Computed values

Compound, System, Method, Remark, Result
reaction Mo((CH3)3CN)(NH3)* → Mo((CH3)3CNH)(NH2)* on Mo/N-terminated β-Mo2N(001), -, rev-vdW-DF2, -, N-H distance in the transition state (breaking bond) 1.33 Å; N-H distance in the transition state (forming bond) 1.34 Å; magnitude of the transition state's imaginary frequency (rigid slab) 1556 cm-1; net Bader charge on the adsorbate in the transition state -0.28 e; zero-point correction to the forward barrier -0.15 eV
dissociation of CH3NH* into CH3N* and H* on N-terminated ε-TaN(10-11), -, rev-vdW-DF2, -, N-H distance in the transition state (breaking bond) 1.43 Å; magnitude of the transition state's imaginary frequency (rigid slab) 1329 cm-1; net Bader charge on the adsorbate in the transition state -1.00 e; zero-point correction to the forward barrier -0.19 eV
the reaction CH3C(CH3)NH* → CH3C(CH3)N* + H* on Mo(111), -, rev-vdW-DF2, -, N-H distance in the transition state (breaking bond) 1.36 Å; magnitude of the transition state's imaginary frequency (rigid slab) 1263 cm-1; net Bader charge on the adsorbate in the transition state -0.88 e; zero-point correction to the forward barrier -0.18 eV
reaction Ti(CH3CH(CH3)O)2(NH2)* → Ti(CH3CH(CH3)O)2(NH)* + H* on N/Ti-terminated TiN(100), -, rev-vdW-DF2, -, N-H distance in the transition state (breaking bond) 1.42 Å; magnitude of the transition state's imaginary frequency (rigid slab) 1190 cm-1; net Bader charge on the adsorbate in the transition state -0.13 e; zero-point correction to the forward barrier -0.17 eV
the reaction N2H4* + O* → NH2NH* + OH* on Ru(0001) precovered with 11.8 O per nm², 1.02 nm² cell, rev-vdW-DF2, "the barrier may be too low, as DFT didn't follow the whole path", N-H distance in the transition state (breaking bond) 1.35 Å; H-O distance in the transition state (forming bond) 1.15 Å; magnitude of the transition state's imaginary frequency (rigid slab) 821 cm-1; net Bader charge on the adsorbate in the transition state -0.39 e; zero-point correction to the forward barrier -0.16 eV